When substitutional S in cubic diamond (carbon) is calculated with DD-RSH-CAM, the distance from the S atom to its nearest neighbour, C (charge +2) is 1.70 Å, the displacement of the S atom from the lattice site (charge +2) is 0.00 Å, the distance from the S atom to its nearest neighbour, C (charge +1) is 1.70 Å, the displacement of the S atom from the lattice site (charge +1) is 0.09 Å, the distance from the S atom to its nearest neighbour, C (charge 0) is 1.71 Å and the displacement of the S atom from the lattice site (charge 0) is 0.22 Å.